[r2SCAN+D3(BJ)-ATM] N-Nb2O5 (C2/m), -3.6% biaxial strain in the (001) plane, other dimensions held: E_strained − E_unstrained = 44.43 meV/atom, mean in-plane stress σ∥ (positive = tensile) = -14.07 GPa
[vdW-DF-C09] Hg5S3Se2 (Cm), +1.6% uniaxial strain along [010]: E_strained − E_unstrained = 0.670 meV/atom, uniaxial stress σ (positive in tension) = 0.491 GPa
[SevenNet-l3i5 (machine-learned potential)] rhombohedral BiFeO3, -2% biaxial strain in the (11-20) plane: E_strained − E_unstrained = 4.800 meV/atom, mean in-plane stress σ∥ (positive = tensile) = -2.961 GPa
[SevenNet-0 (machine-learned potential)] Au2In2Sb (P-3m1), +2% biaxial strain in the (0001) plane, other dimensions held: E_strained − E_unstrained = 5.331 meV/atom, mean in-plane stress σ∥ (positive = tensile) = 1.605 GPa